Calculated properties

Y2Pt4NiAl3 (P-4m2), neutral Pt vacancy (site 3 of 3), 30-atom cell; vdW-DF2; density of states within about 0.4 eV of the Fermi energy: 0.519 states/eV per atom
Hf10In3Sb3 (P-62m, #189); HSEsol; density of states within about 0.4 eV of the Fermi energy: 0.460 states/eV per atom